Ca2GaGe3 [Fmmm, orthorhombic] was studied in DFT-r2SCAN, where its ħω_p equals 4.81 eV, its root-mean-square Fermi velocity equals 7.60 ×10⁵ m/s, its resistivity–mean free path product (ρλ) equals 17.3 ×10⁻¹⁶ Ω m², its ħω_p,min equals 2.77 eV, its largest principal plasma frequency equals 6.66 eV and its ρ × λ (best axis) equals 9.78 ×10⁻¹⁶ Ω m².
AgGa5Al6 [C2/m, monoclinic] was studied in DFT-r2SCAN, where its ħω_p equals 8.99 eV, its root-mean-square Fermi velocity equals 12.2 ×10⁵ m/s, its resistivity–mean free path product (ρλ) equals 7.87 ×10⁻¹⁶ Ω m², its ħω_p,min equals 8.74 eV, its largest principal plasma frequency equals 9.35 eV and its ρ × λ (best axis) equals 7.26 ×10⁻¹⁶ Ω m².
Within DFT-r2SCAN, PdRhTe3 [Cmc2_1, orthorhombic] is found to have a ħω_p of 3.41 eV, a root-mean-square Fermi velocity of 4.08 ×10⁵ m/s, a resistivity–mean free path product (ρλ) of 18.8 ×10⁻¹⁶ Ω m², a ħω_p,min of 3.17 eV, a largest principal plasma frequency of 3.81 eV and a ρ × λ (best axis) of 15.5 ×10⁻¹⁶ Ω m².
Within DFT-r2SCAN, BaPdPtAl [R3m, rhombohedral] is found to have a ħω_p of 4.37 eV, a root-mean-square Fermi velocity of 6.62 ×10⁵ m/s, a resistivity–mean free path product (ρλ) of 18.6 ×10⁻¹⁶ Ω m², a ħω_p,min of 2.66 eV, a largest principal plasma frequency of 5.01 eV and a ρ × λ (best axis) of 15.1 ×10⁻¹⁶ Ω m².
Zr2V3Fe [P63/mmc] was studied in DFT-r2SCAN, where its ħω_p equals 2.10 eV, its root-mean-square Fermi velocity equals 1.82 ×10⁵ m/s, its resistivity–mean free path product (ρλ) equals 21.8 ×10⁻¹⁶ Ω m², its ħω_p,min equals 1.97 eV, its largest principal plasma frequency equals 2.16 eV and its ρ × λ (best axis) equals 20.8 ×10⁻¹⁶ Ω m².
Ti5As3N [P6_3/mcm, hexagonal] was studied in DFT-r2SCAN, where its ħω_p equals 2.27 eV, its root-mean-square Fermi velocity equals 1.93 ×10⁵ m/s, its resistivity–mean free path product (ρλ) equals 20.2 ×10⁻¹⁶ Ω m², its ħω_p,min equals 1.87 eV, its largest principal plasma frequency equals 2.91 eV and its ρ × λ (best axis) equals 13.7 ×10⁻¹⁶ Ω m².
Sc3CuC2 [P6_3/mmc, hexagonal] was studied in DFT-r2SCAN, where its ħω_p equals 0.42 eV, its root-mean-square Fermi velocity equals 1.82 ×10⁵ m/s, its resistivity–mean free path product (ρλ) equals 646 ×10⁻¹⁶ Ω m², its ħω_p,min equals 0.22 eV, its largest principal plasma frequency equals 0.50 eV and its ρ × λ (best axis) equals 500 ×10⁻¹⁶ Ω m².
Within r2SCAN+rVV10, AgZn2Te3 [Cc, monoclinic] is found to have a ħω_p of 2.64 eV, a root-mean-square Fermi velocity of 4.23 ×10⁵ m/s, a resistivity–mean free path product (ρλ) of 32.6 ×10⁻¹⁶ Ω m², a ħω_p,min of 2.48 eV, a largest principal plasma frequency of 2.92 eV and a ρ × λ (best axis) of 25.7 ×10⁻¹⁶ Ω m².
La2Ni4AgP3 [P-4m2, tetragonal] was studied in DFT-r2SCAN, where its ħω_p equals 3.27 eV, its root-mean-square Fermi velocity equals 3.68 ×10⁵ m/s, its resistivity–mean free path product (ρλ) equals 18.5 ×10⁻¹⁶ Ω m², its ħω_p,min equals 1.83 eV, its largest principal plasma frequency equals 3.79 eV and its ρ × λ (best axis) equals 14.0 ×10⁻¹⁶ Ω m².
CaAu2GaGe [P4/nmm] was studied in DFT-r2SCAN, where its ħω_p equals 5.61 eV, its root-mean-square Fermi velocity equals 8.02 ×10⁵ m/s, its resistivity–mean free path product (ρλ) equals 13.1 ×10⁻¹⁶ Ω m², its ħω_p,min equals 5.51 eV, its largest principal plasma frequency equals 5.67 eV and its ρ × λ (best axis) equals 12.2 ×10⁻¹⁶ Ω m².
Within DFT-r2SCAN, Ca2CoZnN [P4/mmm, tetragonal] is found to have a ħω_p of 3.50 eV, a root-mean-square Fermi velocity of 4.03 ×10⁵ m/s, a resistivity–mean free path product (ρλ) of 17.0 ×10⁻¹⁶ Ω m², a ħω_p,min of 3.47 eV, a largest principal plasma frequency of 3.51 eV and a ρ × λ (best axis) of 16.2 ×10⁻¹⁶ Ω m².
CrFeGe2 [P2_1, monoclinic] was studied in DFT-r2SCAN, where its ħω_p equals 2.11 eV, its root-mean-square Fermi velocity equals 2.92 ×10⁵ m/s, its resistivity–mean free path product (ρλ) equals 34.6 ×10⁻¹⁶ Ω m², its ħω_p,min equals 1.88 eV, its largest principal plasma frequency equals 2.29 eV and its ρ × λ (best axis) equals 30.2 ×10⁻¹⁶ Ω m².